## AlCo2Ni (#123)
MACE-MPA-0 (machine-learned potential) results
energy of formation: -0.25 eV per atom

## Sr2AuZn (#38)
DFT (LDA) results
remark: doubtful: it includes the strain energy of another functional's geometry
energy of formation: -0.47 eV per atom

## Ti2Sn2O7 (#12)
DFT (LDA) results
remark: doubtful: it includes the strain energy of another functional's geometry
energy of formation: -2.50 eV per atom

## HfMoSi2C4 (#156)
SevenNet-l3i5 (machine-learned potential) results
energy of formation: 0.04 eV per atom

## LiLa2AuO2Te2 (#115)
MACE-MPA-0 (machine-learned potential) results
energy of formation: -2.15 eV per atom

## CoIr5Ni3 (#157)
PET-OMat-S (machine-learned potential) results
energy of formation: 0.03 eV per atom

## TaHf2Mo3Al2 (C2)
rVV10 results
remark: doubtful: it includes the strain energy of another functional's geometry
energy of formation: -0.13 eV per atom

## HfNbSn2S4Se4 (#2)
DFT-r2SCAN results
remark: doubtful: it includes the strain energy of another functional's geometry
energy of formation: -0.85 eV per atom

## Ta3RhPt2 (#123)
PBEsol+SOC results
remark: doubtful: it includes the strain energy of another functional's geometry
energy of formation: -0.59 eV per atom

## BaCdCu (P-6m2)
DFT-HSE06 results
energy of formation: -0.14 eV per atom

## BaCu2Se2 (#164)
DFT (LDA) results
energy of formation: -0.85 eV per atom

## TaZrMo2P4 (#25)
DFT (LDA) results
energy of formation: -0.96 eV per atom